At the DFT (r2SCAN) level, B at the coincidence interface of Mo(110) with Ta-terminated WC-type TaN(0001) (substituting for Mo 0.8 Å from the interface plane, one solute atom per 1.05 nm², matched at 15:14 surface cells, rotated by 0.4°, TaN strained by 1.4% and -0.7%) (remark: not checked against measurements; an idealized interface, with no sites tried inside the TaN) shows a segregation energy from an interstitial site in bulk Mo (negative if bound) of -0.46 eV.

According to DFT (r2SCAN), the O-site N dopant in a-InGaZnO4 (q = -1, nitride configuration, d(N–Zn) = 1.87 Å, d(N–In) = 2.05, 2.11, 2.17 Å) (remark: a learned potential made the glass) has a highest harmonic wavenumber of the defect's atoms, with the host held of 760 cm-1 and a Bader charge of that N of -1.52 e.